ZnMoN2 (P6_3/mmc, hexagonal) | r²SCAN | calculated minimum direct energy gap: 1.733 eV
ordered CuAlSTe0.5Se0.5 (P1, triclinic) | r²SCAN | average distance between Se and its 4 nearest neighbours: 2.443 Å
KAlO2 (C2) | r²SCAN (remark: without LO-TO splitting) | highest-frequency Γ mode without LO–TO splitting: 850 cm⁻¹
CsAlS2 (C2/c, monoclinic), +2.4% axial strain in the [010] direction | r²SCAN (remark: without LO-TO splitting) | highest-frequency Γ mode without LO–TO splitting: 525 cm⁻¹
Ag2Al2Se2TeS (P1) | mBEEF | electron effective mass m*: 0.19 m₀
PbCd2SeS2 (Cm, monoclinic) | GGA-PBEsol (remark: doubtful: the cell and its end members may not have kept one structure) | enthalpy of mixing ΔH_mix from the Imm2 end members PbCd2S3 and PbCd2Se3: -0.694 meV/atom
ordered Mg0.5Zn0.5BeSe2 (I-4, tetragonal) | r²SCAN | hole effective mass (harmonic mean over directions): 0.539 m₀ | highest zone-center phonon frequency of the computed cell: 503.9 cm⁻¹ | enthalpy of mixing ΔH_mix from the I-42d end members MgBeSe2 and ZnBeSe2: 6.164 meV/atom
RbAgSe (P4/nmm, tetragonal) | GGA-PBEsol | formation enthalpy: -0.63 eV/atom
CsRbTeSe (P3m1) | PET-OMAD-S (machine-learned potential) (remark: without LO-TO splitting) | highest-frequency Γ mode without LO–TO splitting: 198 cm⁻¹
Y3PdCd2 (P4/mmm, tetragonal) | PET-OMat-S (machine-learned potential) | wavenumber of the lowest-lying optical phonon at the Brillouin zone centre (negative if imaginary): 58.90 cm⁻¹
NaPbIrH6 (P3m1) | GGA-PBEsol | low-frequency dielectric constant: 25.1
Ga2NAs (P3m1, trigonal) | PET-OMat-S+D3(BJ) (machine-learned potential) | volume: 16.8 A^3/atom